- MgPd2Au5 (Pbam), neutral Pd vacancy, 32-atom cell, from the pure elements: r2SCAN+D3(BJ) defect formation energy 1.4 eV